DFT results

According to r2SCAN shifted to the HSE06 gap, tetragonal Ca2SiB2O7 (P-421m, no. 113) has a direct-transition absorption onset at α = 1 × 10⁴ cm⁻¹ of 7.89 eV, a calculated absorption edge offset above E_g of 0.17 eV, a direct-transition absorption onset at α = 10 × 10⁴ cm⁻¹ of 8.36 eV, a direct optical absorption coefficient α at λ = 589 nm of 0.00 per μm and an ideal solar cell efficiency η (thickness L = 0.5 μm, direct absorption) of 0.0 %.
At the r2SCAN+U shifted to the HSE06 gap level, TiPO4 (Pnma) shows a direct-transition absorption onset at α = 1 × 10⁴ cm⁻¹ of 3.17 eV, a calculated absorption edge offset above E_g of 0.11 eV, a direct-transition absorption onset at α = 10 × 10⁴ cm⁻¹ of 3.38 eV, a direct optical absorption coefficient α at λ = 589 nm of 0.00 per μm and an ideal solar cell efficiency η (thickness L = 0.5 μm, direct absorption) of 2.6 %.
According to r2SCAN shifted to the HSE06 gap, Li4PuO5 (I4/m) has a direct-transition absorption onset at α = 1 × 10⁴ cm⁻¹ of 2.94 eV, a calculated absorption edge offset above E_g of 0.13 eV, a direct-transition absorption onset at α = 10 × 10⁴ cm⁻¹ of 4.32 eV, a direct optical absorption coefficient α at λ = 589 nm of 0.00 per μm and an ideal solar cell efficiency η (thickness L = 0.5 μm, direct absorption) of 2.9 %.
According to r2SCAN+rVV10 shifted to the HSE06 gap, Mg3In2F8 (C2/m) has a direct-transition absorption onset at α = 1 × 10⁴ cm⁻¹ of 4.13 eV, a calculated absorption edge offset above E_g of 0.72 eV, a direct-transition absorption onset at α = 10 × 10⁴ cm⁻¹ of 4.15 eV, a direct optical absorption coefficient α at λ = 589 nm of 0.00 per μm and an ideal solar cell efficiency η (thickness L = 0.5 μm, direct absorption) of 0.0 %.
At the r2SCAN shifted to the HSE06 gap level, monoclinic SrHCl3 (P21/c, no. 14) shows a direct-transition absorption onset at α = 1 × 10⁴ cm⁻¹ of 7.09 eV, a calculated absorption edge offset above E_g of 0.21 eV, a direct-transition absorption onset at α = 10 × 10⁴ cm⁻¹ of 7.52 eV, a direct optical absorption coefficient α at λ = 589 nm of 0.00 per μm and an ideal solar cell efficiency η (thickness L = 0.5 μm, direct absorption) of 0.0 %.
At the r2SCAN+U shifted to the HSE06 gap level, monoclinic SrFeO2Cl (C2/m, no. 12) shows a direct-transition absorption onset at α = 1 × 10⁴ cm⁻¹ of 3.66 eV, a calculated absorption edge offset above E_g of 0.00 eV, a direct-transition absorption onset at α = 10 × 10⁴ cm⁻¹ of 3.89 eV, a direct optical absorption coefficient α at λ = 589 nm of 0.00 per μm and an ideal solar cell efficiency η (thickness L = 0.5 μm, direct absorption) of 0.6 %.
At the r2SCAN+U shifted to the HSE06 gap level, monoclinic KNaVO3 (C2/c, no. 15) shows a direct-transition absorption onset at α = 1 × 10⁴ cm⁻¹ of 3.33 eV, a calculated absorption edge offset above E_g of 0.10 eV, a direct-transition absorption onset at α = 10 × 10⁴ cm⁻¹ of 4.40 eV, a direct optical absorption coefficient α at λ = 589 nm of 0.00 per μm and an ideal solar cell efficiency η (thickness L = 0.5 μm, direct absorption) of 1.4 %.
At the r2SCAN shifted to the HSE06 gap level, BiPO4 (Pmn21) shows a direct-transition absorption onset at α = 1 × 10⁴ cm⁻¹ of 4.91 eV, a calculated absorption edge offset above E_g of 0.15 eV, a direct-transition absorption onset at α = 10 × 10⁴ cm⁻¹ of 5.17 eV, a direct optical absorption coefficient α at λ = 589 nm of 0.00 per μm and an ideal solar cell efficiency η (thickness L = 0.5 μm, direct absorption) of 0.0 %.
At the r2SCAN+rVV10 shifted to the HSE06 gap level, orthorhombic NaNpBr4 (Imma, no. 74) shows a direct-transition absorption onset at α = 1 × 10⁴ cm⁻¹ of 3.30 eV, a calculated absorption edge offset above E_g of 0.18 eV, a direct-transition absorption onset at α = 10 × 10⁴ cm⁻¹ of 3.39 eV, a direct optical absorption coefficient α at λ = 589 nm of 0.00 per μm and an ideal solar cell efficiency η (thickness L = 0.5 μm, direct absorption) of 2.3 %.
At the r2SCAN+rVV10 shifted to the HSE06 gap level, trigonal CdGa2Br2Cl6 (P-3, no. 147) shows a direct-transition absorption onset at α = 1 × 10⁴ cm⁻¹ of 4.07 eV, a calculated absorption edge offset above E_g of 0.84 eV, a direct-transition absorption onset at α = 10 × 10⁴ cm⁻¹ of 5.25 eV, a direct optical absorption coefficient α at λ = 589 nm of 0.00 per μm and an ideal solar cell efficiency η (thickness L = 0.5 μm, direct absorption) of 0.4 %.
At the r2SCAN shifted to the HSE06 gap with spin–orbit coupling level, tetragonal Cs3LaI6 (P42/m, no. 84) shows a direct-transition absorption onset at α = 1 × 10⁴ cm⁻¹ of 4.01 eV, a calculated absorption edge offset above E_g of 0.08 eV, a direct-transition absorption onset at α = 10 × 10⁴ cm⁻¹ of 4.33 eV, a direct optical absorption coefficient α at λ = 589 nm of 0.00 per μm and an ideal solar cell efficiency η (thickness L = 0.5 μm, direct absorption) of 0.0 %.
According to r2SCAN+rVV10 shifted to the HSE06 gap, triclinic C20H18B2N2O12 (P-1, no. 2) has a direct-transition absorption onset at α = 1 × 10⁴ cm⁻¹ of 4.26 eV, a calculated absorption edge offset above E_g of 0.13 eV, a direct-transition absorption onset at α = 10 × 10⁴ cm⁻¹ of 4.33 eV, a direct optical absorption coefficient α at λ = 589 nm of 0.00 per μm and an ideal solar cell efficiency η (thickness L = 0.5 μm, direct absorption) of 0.0 %.